{"formula": "LiCaP", "sg": "P31m", "case": "Zn dopant on a Li site, 1 of 9 replaced", "xc": "r2SCAN meta-GGA", "lattice constant a [Å]": 6.978, "lattice constant c [Å]": 4.137, "mean distance from the doped site to its 12 nearest neighbours [Å]": 2.992, "change in volume per atom [%]": -0.219}
{"formula": "PbCdS₂", "sg": "Pmn2₁", "case": "(100)-oriented surface, 3.9 Å slab", "xc": "HSE06 hybrid DFT", "electron affinity [eV]": 3.43}